r²SCAN run on Mn0.75Zn0.25Pd in P4/mmm, tetragonal, random substitutional alloy finished: energy of formation = -0.55 eV per atom
r²SCAN run on Zr0.743Ce0.257O2 in Fm-3m, random alloy finished: mixing energy = 17.9 meV/atom, interaction parameter = 0.281 eV per shared site, density = 6.34 g/cm³, volume above Vegard's law = 2.4 %
r²SCAN run on IrVO5(11-1) slab in C2/c, monoclinic, O termination above 2 O and, on the other side, O termination above Ir finished: mean surface energy = 0.77 J/m², mean tensile surface stress averaged over directions = -0.3 N/m
r2SCAN with HSE06 band edges run on CaHfS3 in Pnma, orthorhombic, Nb_Hf defect (remark: further charges may be stable) finished: transition level above valence band (+1/0) = 1.41 eV, transition level below conduction band (+1/0) = 0.93 eV, transition level above valence band (0/-1) = 1.80 eV, transition level below conduction band (0/-1) = 0.54 eV, transition level above valence band (-1/-2) = 2.19 eV, transition level below conduction band (-1/-2) = 0.15 eV
r2SCAN+rVV10 with HSE06 band edges run on K2GeSe3 in P-1, As on Se's site, site 2i at 0.28 0.96 0.47, in the growth that favours it most finished: formation energy with Fermi level at valence band top (charge +3) = 0.80 eV, formation energy with Fermi level at valence band top (charge +1) = 0.40 eV, formation energy with Fermi level at valence band top (charge 0) = 1.16 eV, formation energy with Fermi level at valence band top (charge -1) = 2.54 eV
r²SCAN run on wurtzite ZnO in P63mc, Cu on Zn's site next to N on O's site (remark: the host may rearrange around N_O(+3)) finished: binding energy (positive if they attract) (Cu_Zn(0) + N_O(+3) → Cu_Zn–N_O(+3)) = 1.47 eV
RPA+ on HSE06's orbitals run on BAs, Be migration by the interstitial mechanism, zinc-blende, charge +2 (remark: this method missed its lab check) finished: migration barrier (in all three dimensions) = 1.18 eV
HSE run on K2SrNb6Cl18 in R-3, (10-11) surface, ending in Cl over Sr, from the bulk band edges finished: electron affinity = 3.81 eV